First-principles data

crystal, space group, method, enthalpy of formation [eV atom⁻¹]
CuY4Ge8, Pmm2, r²SCAN, -0.64